First-principles data

Al3CuNi2Y3 in #189
functional: SevenNet-0 (machine-learned potential)
lowest optical phonon frequency at Γ (imaginary shown as negative): 87.94 cm^-1

TaPb2LaO6 in #87
functional: r²SCAN
lowest optical phonon frequency at Γ (imaginary shown as negative): -135.9 cm^-1